| formula | symmetry | method | remark | energy of mixing ΔE<sub>mix</sub> (reference states: AlBiO<sub>3</sub> and AlYO<sub>3</sub>, both in space group C2/m) [meV/atom] |
|---|---|---|---|---|
| Al<sub>2</sub>YBiO<sub>6</sub> | #8 | PBEsol | doubtful: the cell and its end members may not have kept one structure | 25.20 |